According to GGA-PBE, wurtzite GeSi has a G_VRH of 54.96 GPa, a Hill-averaged Young's modulus of 132.2 GPa, a total energy with respect to the Pmma structure of 24.65 meV atom⁻¹, a Voigt-Reuss-Hill Poisson ratio ν_VRH of 0.203 and an empirical-model Hv of 8.298 GPa.
At the PBE+D3 level, wurtzite CdTe (P63mc) shows a G_VRH of 9.32 GPa, a Hill-averaged Young's modulus of 25.87 GPa, an elastic stiffness constant C11 of 51.88 GPa, an elastic stiffness constant C12 of 36.13 GPa and an elastic stiffness constant C13 of 27.01 GPa. As measured, CdTe (F-43m) has a shear modulus of 14.2 GPa and a Young's modulus of 38.4 GPa.
According to rVV10, ZrSe2 (Pca21) has a G_VRH of 30.69 GPa, a Hill-averaged Young's modulus of 80.71 GPa, a total energy with respect to the P21/c structure of 31.85 meV atom⁻¹, a Voigt-Reuss-Hill Poisson ratio ν_VRH of 0.315 and a polycrystalline P-wave velocity of 4.449 km s⁻¹.
At the rev-vdW-DF2 level, HS (P41212) shows a G_VRH of 5.99 GPa, a Hill-averaged Young's modulus of 15.31 GPa, an elastic stiffness constant C11 of 17.49 GPa, an elastic stiffness constant C12 of 9.40 GPa and an elastic stiffness constant C13 of 8.01 GPa.